First-principles data

- Y2O3(111) (bixbyite, clean surface), surface Y atom (bonded to 5 O, and to Cl of the adsorbate; 0.9 Å below the adsorbate-free surface's top heavy atom; one of 3 alike) beside reacted SiMe3Cl (split into C3H9Si (on O and Y) and Cl (on Y)), θ = 0.52 nm⁻²: HSE06 ΔSCF on r2SCAN+rVV10 geometries (remark: its lab check passed, but had no case like this; other products may be lower; less sure for a transition metal in a compound) Y 3d5/2 binding energy shift relative to the substrate peak 0.27 eV